{"formula": "gallium zinc oxide (amorphous, 1 Ga per 1 Zn)", "case": "O atom (bonded to 2 Ga and 1 Zn; 2.49 Å from the defect) at an O vacancy holding one H (charge -1; as H on metal; the missing O was bonded to 2 Ga and 1 Zn; nearest metals Zn at 1.7 Å, Ga at 1.9 Å, Zn at 2.5 Å, Zn at 3.0 Å and Ga at 3.1 Å)", "xc": "DFT-r2SCAN", "remark": "such values missed their lab check; a learned potential made the glass; metals trap two of the electrons; includes a lasting rearrangement of the glass", "¹⁷O quadrupole coupling constant (C_Q) [MHz]": 4.52, "asymmetry ηQ of the quadrupole coupling tensor": 0.61}
{"formula": "H_fcc/Ru(0001) at θ_H = 1", "case": "N atom (bonded to 2 C and Al) of intact adsorbed Al(NMe2)3, adsorption density 0.99 nm⁻²", "xc": "r2SCAN ΔSCF on r2SCAN+rVV10 geometries", "remark": "its lab check passed, but had no case like this; a bond of the surface opens; the hole is probably overscreened in this small cell", "N 1s BE (vs. EF, one-point calibration to experiment) [eV]": 397.26}